DFT results

DFT-r2SCAN gives Sc$_{6}$GaBi$_{2}$ (P-62m) a unscreened plasma energy of free electrons of 1.54 eV, a least unscreened plasma energy over polarisations of 1.21 eV, a lowest plasmon of 14.02 eV, a sunlight absorbed by an opaque piece of 54 %, a daylight through a 10 nm film of 34 % and a width of hyperbolic range of 0.00 eV.
DFT-r2SCAN gives LaHg$_{2}$ (P6/mmm) a log moment slope with log volume of -2.81 and a hydrostatic bulk modulus of 51.6 GPa.
DFT-r2SCAN predicts that TiVRh$_{2}$ (Amm2) has a quadrupole coupling size (V) of 1.67 MHz, a highest NQR line (V) of 0.344 MHz, a field gradient Vzz (Rh) of -2.80 ×10²¹ V/m² and a field gradient's asymmetry (Rh) of 0.50.
DFT-r2SCAN gives Nb$_{3}$CrGa$_{2}$C$_{2}$ (P3m1) a mean interband ε2 from 800 to 2500 nm of 34.
DFT-r2SCAN predicts that ScRhGa (Pnma) has a colour CIELAB (L*) of 77, a colour CIELAB (a*) of 1, a colour CIELAB (b*) of 0.00 and a colour CIELAB (C*) of 1.
r²SCAN+rVV10 gives Cs2Cd2SeS2 (C2/m) an energy of formation of -1.1 eV per atom.
DFT-HSE06 gives CePO4 (P6222) a sizes of the largest moments within atomic spheres (Ce) of 0.95 μB.
DFT-r2SCAN gives Pr$_{6}$Fe$_{13}$Tl (I4/mcm) a mean Bader charge (Pr) of 1.05 e, a mean Bader charge (Fe) of -0.33 e and a mean Bader charge (Tl) of -2.03 e.